Simulation summary

Formula	Symmetry	Method	Remark	Result
monoclinic Li2PbGeTeS2Se	Cm	DFT (PBEsol)	-	hole effective mass (harmonic mean over directions) 0.643 m_0; highest zone-center phonon frequency of the computed cell 375.9 cm^-1
monoclinic CaN2Cl2	C2/m	r²SCAN+D3(BJ)	doubtful	hole effective mass (harmonic mean over directions) 4.641 m_0
P8SeS3	P1	r²SCAN+D3(BJ)	-	hole effective mass (harmonic mean over directions) 0.634 m_0; highest zone-center phonon frequency of the computed cell 526.1 cm^-1; excess enthalpy over a mechanical mixture of C2/m P2Se and C2/m P2S 0.438 meV per atom
Tl2SeI4	I4/mmm	optB88-vdW	-	hole effective mass (harmonic mean over directions) 0.919 m_0; Hill-averaged shear modulus G_H 6.77 GPa; polycrystalline Young's modulus (Hill) 17.51 GPa; elastic tensor component C11 31.06 GPa; elastic tensor component C12 8.43 GPa
orthorhombic BaIn2S2Se2	Cccm	DFT (PBEsol)	-	hole effective mass (harmonic mean over directions) 0.631 m_0; Hill-averaged shear modulus G_H 16.63 GPa; polycrystalline Young's modulus (Hill) 42.25 GPa; ν_VRH 0.270; polycrystalline P-wave velocity 3.311 km s⁻¹
monoclinic Zn2Si2P2SbAs	C2	r²SCAN-L	-	hole effective mass (harmonic mean over directions) 0.224 m_0
hexagonal La2YScO6	P-6m2	hybrid DFT (HSE06)	-	hole effective mass (harmonic mean over directions) 1.565 m_0; highest zone-center phonon frequency of the computed cell 654.6 cm^-1; excess enthalpy over a mechanical mixture of P-6m2 LaYO3 and P-6m2 LaScO3 15.33 meV per atom
tetragonal Ga5NP4	I-4	MGGAC	-	hole effective mass (harmonic mean over directions) 0.355 m_0
monoclinic Na4AuI2Cl	P2/m	DFT (PBEsol)	doubtful	hole effective mass (harmonic mean over directions) 0.752 m_0
monoclinic CaGe4O9	C2	r²SCAN+D3(BJ)-ATM	doubtful	hole effective mass (harmonic mean over directions) 4.696 m_0
tetragonal Be2Mg2SeTe3	P-4m2	DFT (PBEsol)	doubtful	hole effective mass (harmonic mean over directions) 0.390 m_0
monoclinic CsRbLi4I6	C2/m	SOGGA	-	hole effective mass (harmonic mean over directions) 0.732 m_0